First-principles data

* Ti4Nb3C3N4 [I4mm, tetragonal], P_{N} (next to 1 Nb and 5 Ti), 25% P: vdW-DF (remark: doubtful: the average over energy may be far from the value at the Fermi level itself, and can even change the other way) average DOS within approximately ±0.4 eV of the Fermi level 0.427 states/eV per atom
* PoGa2Se4 [I4/m, tetragonal], (1 0 1) surface plane, 9.7 Å film: DFT (LDA) E_surf 0.5 J m⁻²
* Cs2LuAgCl6 [Fm-3m, cubic], V_{Ag}⁰, 40-atom cell, from the pure elements: MACE-MPA-0 (machine-learned potential) E_form 0.2 eV
* HgGeF6 [R-3, rhombohedral], In_{Hg}, 1 in 4: r²SCAN+D3(BJ)-ATM substitution energy -2.4 eV
* TaMoS3Te [P2/m, monoclinic], two-dimensional crystal, 1 layer: r²SCAN+SOC average DOS within approximately ±0.2 eV of the Fermi level 0.496 states/eV per atom
* hafnium indium carbide [R3m, rhombohedral], (11-20) surface plane, 6.6 Å film: DFT-r2SCAN E_surf 2.2 J m⁻²
* barium titanium oxide [C2/m, monoclinic], (0 0 1) surface plane, 12.1 Å film: optPBE-vdW E_vac − E_VBM 6.2 eV
* TiPt2S2Se4 [P-3m1], neutral Se-on-S antisite, 36-atom cell: DFT-r2SCAN average DOS within approximately ±0.4 eV of the Fermi level 0.288 states/eV per atom
* Sc4PAsBiSb [Imma, orthorhombic]: DFT-HSE06 calculated band gap 0.0 eV
* V6FeIr [Pm-3]: DFT-PBEsol average DOS within approximately ±0.4 eV of the Fermi level 0.796 states/eV per atom
* KAsF6 [R-3m], (11-20) surface, 15.0 Å film: HISS calculated minimum direct band gap 9.406 eV
* CoPt2 [I4_1/amd, tetragonal]: PET-OMat-S (machine-learned potential) atomic volume 14 Å^3/atom